First-principles data

Sr5Bi2OS (P4/mmm); DFT-r2SCAN; compression modulus 42 GPa
CdZn<sub>3</sub>S<sub>3</sub>Se (#160); DFT-PBEsol; heat of formation -0.5 eV atom⁻¹
Sr<sub>2</sub>AuSb (#225); DFT-r2SCAN; compression modulus 41 GPa
WTa<sub>2</sub>S<sub>4</sub>Se<sub>2</sub> (#187), -1.5% biaxial strain parallel to (0001); rev-vdW-DF2; average volume per atom 20 Å³ per atom